DFT results

WSiC2 (P-4m2) / DFT-PBEsol / density 8.432 g/cm³ / mean distance to the nearest neighbour 1.933 Å / lattice constant a 3.152 Å / lattice constant c 9.354 Å / mean distance from the W site to its 4 nearest neighbours 2.024 Å
body-centered cubic V, biaxial ε$_∥$ = +1%, (001) plane / DFT-PBEsol / density 6.473 g/cm³ / mean distance to the nearest neighbour 2.570 Å / shortest distance from V to its first shell of neighbours 2.570 Å / longest distance from V to its first shell of neighbours 2.570 Å / strain normal to the (001) plane -1.127 % [lab value: unstrained V (Im-3m): density 6100 kg/m³ (at STP)]